Computed values

2H-AgFeO₂ [P6₃/mmc, hexagonal], temperature: 300, mass of: Ag, mass: 63.5
functional: Boltzmann equation in r2SCAN+U, with Ag's mass set to 63.5
remark: without scattering by spins
orientation-averaged phonon thermal conductivity at 300 K from the Boltzmann transport equation using r²SCAN+U and a modified mass for one element: 20.70 W/(m K)
lattice thermal conductivity along the most conductive direction at 300 K from the Boltzmann transport equation (r2SCAN+U, atomic mass of one element changed): 25.91 W/(m K)
smallest principal value of the lattice thermal conductivity tensor at 300 K from the Boltzmann transport equation with r²SCAN+U and a modified mass for one element: 18.10 W/(m K)
r²SCAN+U Boltzmann-transport phonon thermal conductivity anisotropy factor (maximum/minimum) at 300 K with one element's atomic mass altered: 1.43
r2SCAN+U BTE mean phonon thermal conductivity κph at 300 K with no isotope disorder and the mass of one element substituted: 20.88 W/(m K)
a-axis phonon thermal conductivity κph at T = 300 K (Boltzmann transport, r2SCAN with Hubbard U, one element's mass artificially changed): 18.10 W/(m K)